DFT results

Crystal & Space group & Method & E_mix (ref. HoN and YN, both Fm-3m) [meV per atom] \\
\hline
YHoN2 & P4/mmm & PET-OMat-S (machine-learned potential) & 0.508 \\